Calculated properties

DFT (r2SCAN) run on rhombohedral FeHf2Ti3 (space group R-3m) finished: near-Fermi-level density of states (DOS, window half-width ≈ 0.2 eV) = 0.990 states/eV per atom
DFT-PBEsol run on hexagonal Ni3Pt (space group P6_3/mmc), on the lattice of Ni3Fe finished: near-Fermi-level density of states (DOS, window half-width ≈ 0.2 eV) = 1.677 states/eV per atom, electron spin polarization in an energy window around EF = -64.05 %, largest local magnetic moment (spin contribution) = 0.627 Bohr magnetons, orbital moment of the most magnetic element = 0.015 Bohr magnetons
hybrid DFT (HSE06) run on TiCu2Al (space group Fm-3m) finished: formation energy per atom = -0.30 eV/atom
DFT-PBEsol run on trigonal ordered Cd0.75Zn0.25S0.75Te0.25 (space group P3m1), at 1 GPa finished: calculated bandgap energy = 0.00 eV
DFT-PBEsol run on rhombohedral MoTa7 (space group R-3m), +2.4% uniaxial strain along [1-100] finished: average volume per atom = 17.4 Å^3/atom
DFT-PBEsol run on orthorhombic Co6Ni5Pd (space group Immm) finished: near-Fermi-level density of states (DOS, window half-width ≈ 0.4 eV) = 1.177 states/eV per atom, electron spin polarization in an energy window around EF = -70.92 %, largest local magnetic moment (spin contribution) = 1.706 Bohr magnetons
TM run on YCr2AlO6 (space group R3), R3 order with 12% unlike pairs (remark: not the ground state; doubtful: it includes the strain energy of another functional's geometry) finished: energy relative to the R3 ordering with 100% unlike pairs = -1.981 meV per atom
vdW-DF-cx run on orthorhombic BaH5RhSr (space group Imm2), +2.4% uniaxial strain along [100] finished: average volume per atom = 14.7 Å^3/atom
TPSS run on cubic CaNaNbO6Pb (space group F-43m) finished: average volume per atom = 14.1 Å^3/atom
DFT (r2SCAN) run on hexagonal C2CrHf4Te (space group P-6m2) finished: near-Fermi-level density of states (DOS, window half-width ≈ 0.2 eV) = 0.353 states/eV per atom, electron spin polarization in an energy window around EF = 5.18 %, largest local magnetic moment (spin contribution) = 3.529 Bohr magnetons
hybrid DFT (HSE06) run on Sn2GeS6 (space group R-3), at 2 GPa finished: calculated direct gap Eg,dir = 2.138 eV
DFT (r2SCAN) run on rhombohedral Cu5Ge (space group R32), -0.75% uniaxial strain along [11-20] finished: unit cell dimension a = 4.463 Å, unit-cell parameter c = 12.59 Å, ρ_calc = 9.015 g/cm3, average nearest-neighbor distance = 2.556 Å, minimum first-shell distance around Cu = 2.552 Å, longest center-to-vertex distance in the Cu coordination polyhedron = 2.589 Å